Simulation summary

formula	system	theory	remark	electric quadrupole coupling constant C_Q of the O-17 nucleus [MHz]
low-density a-InGaZnO₄ model with ρ = 5.53 g·cm⁻³	O atom (bonded to 1 In, 2 Ga and 1 Zn at 1.88 to 2.23 Å), quenched sample no. 2, free of defects	HSE06 on r²SCAN geometries	such values missed their lab check; a learned potential made the glass	2.95
amorphous In-Ga-Zn oxide (In:Ga:Zn = 1:4:1)	O atom (bonded to 1 In and 2 Ga at 1.88 to 2.11 Å), defect-free, quenched sample 2	HSE06 on r²SCAN geometries	such values missed their lab check; a learned potential made the glass	5.27
a-In–Ga–Zn–O with cation ratio In:Ga:Zn = 2:1:1	O atom (bonded to 3 In and 1 Ga; 3.90 Å from the defect) at interstitial H (charge -1; as H on metal; nearest metals In at 1.8 Å, Ga at 2.6 Å, Zn at 2.7 Å, Zn at 2.7 Å and In at 2.7 Å)	LAK on r²SCAN geometries	such values missed their lab check; a learned potential made the glass; usually not the lowest form at this charge; includes a lasting rearrangement of the glass	2.42
a-InZnO (In:Zn = 1:2)	O atom (bonded to 1 In and 3 Zn; 3.36 Å from the defect) at interstitial H (charge -1; as H on metal; nearest metals Zn at 1.6 Å, Zn at 1.8 Å, Zn at 2.3 Å, Zn at 3.1 Å and In at 3.3 Å)	HSE06 on r²SCAN geometries	such values missed their lab check; a learned potential made the glass; usually not the lowest form at this charge; includes a lasting rearrangement of the glass	-3.57
amorphous-phase Ga₂O₃	O atom (bonded to 3 Ga; 2.27 Å from the defect) at interstitial H (charge -1; as H on metal; nearest metals Ga at 1.6 Å, Ga at 2.3 Å, Ga at 2.6 Å, Ga at 2.7 Å and Ga at 3.1 Å)	LAK on r²SCAN geometries	such values missed their lab check; a learned potential made the glass; usually not the lowest form at this charge; includes a lasting rearrangement of the glass	5.51
amorphous In-Ga-Zn oxide (In:Ga:Zn = 4:2:3)	O atom (bonded to 2 In and 1 Ga; 3.62 Å from the defect) at interstitial H (charge +1; as a hydroxyl; nearest metals Zn at 2.2 Å, Zn at 2.6 Å, In at 2.6 Å, In at 2.7 Å and In at 2.8 Å)	HSE06 on r²SCAN geometries	such values missed their lab check; a learned potential made the glass	6.31
a-In–Ga–Zn–O with cation ratio In:Ga:Zn = 3:1:2	O atom (bonded to 2 In and 1 Ga; 3.48 Å from the defect) at an O vacancy (charge 0; the missing O was bonded to 2 In and 2 Zn; nearest metals Zn at 1.7 Å, In at 2.0 Å, Zn at 2.3 Å, In at 2.5 Å and In at 3.2 Å)	LAK on r²SCAN geometries	such values missed their lab check; a learned potential made the glass; it may ionize in a larger cell	5.08